Simulation summary

Compound & Space group & System & Method & Remark & Result \\
\hline
In-Ga-O in the amorphous phase (In:Ga at. ratio 2:1) & - & In atom (bonded to 6 O at 2.13 to 2.32 Å), pristine structure from quench run 5 & r2SCAN meta-GGA & such values missed their lab check, which had only other elements; a learned potential made the glass & quadrupole coupling C_Q of ¹¹⁵In 269 MHz; field-gradient asymmetry η 0.62 \\
monoclinic ZnGaInO₄ & P2/m, no. 10 & pair made of a hafnium dopant on an indium site and an interstitial fluorine atom, cations ordered, In site, first shell of 6 O with mean distance 2.19 Å, m_tot = 0 μB at q = +2 and 1 μB at q = +1 & HISS & the same atoms are lower as another defect; this method missed its lab check & transition level above valence band (+2/+1) 0.72 eV; transition level below conduction band (+2/+1) 3.32 eV \\